Compound & Symmetry & Method & Remark & Computed band-gap energy [eV] \\
\hline
Al$_5$Ni$_2$Er & Immm & r²SCAN & 4f levels left out & 0.00 \\
FeCo$_2$Al$_8$ & #71 & r²SCAN & - & 0.00 \\
MnNb4Te4 & Ibam & r2SCAN+rVV10 & - & 0.00 \\
MnFeB & #15 & r²SCAN & - & 0.00 \\
KSrGeNbO6 & F-43m & HSE & - & 4.53 \\
Mn$_2$CoB$_4$ & #47 & r²SCAN & - & 0.00 \\
La$_2$GeTe$_4$ & #11 & r2SCAN+rVV10 & - & 0.22 \\
RuAl$_2$Sn$_4$ & #5 & r²SCAN & - & 0.00 \\